First-principles data

According to PBEsol, rhombohedral Ni4Ag (space group R-3m) has a density of states within about 0.2 eV of the Fermi level of 1.478 states/eV per atom, a spin polarisation near the Fermi level of -75.20 %, a shear modulus (Hill average) of 76.79 GPa, a Young's modulus (Hill average) of 203.5 GPa, an elastic constant C11 of 330.7 GPa and an elastic constant C12 of 147.9 GPa.
According to PBEsol, tetragonal CaZn3Ge (space group I4mm) has a density of 5.675 g/cm³, a mean distance to the nearest neighbour of 2.603 Å, a lattice constant a of 4.089 Å, a lattice constant c of 10.81 Å and a mean distance from the Zn site to its first shell of neighbours of 2.773 Å.